According to SevenNet-0 (machine-learned potential), Sb$_{4}$N$_{3}$F$_{3}$ (C2/m, No. 12) has a volume of 16.4 Å³ per atom. According to PET-MAD-S 1.6 (machine-learned potential), Cu2PF (P-4m2) has a lowest optical phonon at the zone centre (negative if imaginary) of -80.49 cm⁻¹. At the DFT (PBEsol) level, ordered LuGa$_{0.5}$Al$_{0.5}$O$_{3}$ (R3, No. 146) (on the lattice of In2GaAlO6) shows a calculated band gap of 4.43 eV. According to PBE+D3(BJ), ordered InTe$_{0.5}$Se$_{0.25}$S$_{0.25}$ (P3m1, No. 156) has a shear modulus (Hill average) of 13.56 GPa, a Young's modulus (Hill average) of 34.81 GPa, an elastic constant C11 of 57.10 GPa, an elastic constant C12 of 19.05 GPa, an elastic constant C13 of 16.40 GPa and an elastic constant C33 of 32.90 GPa. According to MACE-MPA-0 (machine-learned potential), ordered Ta$_{0.5}$Nb$_{0.5}$P (R$\bar{3}$m, No. 166) has a lowest optical phonon at the zone centre (negative if imaginary) of 61.32 cm⁻¹. According to SevenNet-0 (machine-learned potential), CaScGaC$_{2}$ (P$\bar{4}$m2, No. 115) has a lowest optical phonon at the zone centre (negative if imaginary) of -74.52 cm⁻¹. At the DFT (PBEsol) level, a two-dimensional (2D) nanosheet of ordered W$_{0.5}$Mo$_{0.5}$S$_{2}$ shows a calculated band gap of 1.81 eV. According to DFT-LDA, CuAlCl2Br2 (Cm) (-1% uniaxial strain along [010]) (remark: doubtful) has a hole mass (harmonic mean over directions) of 2.159 m_e.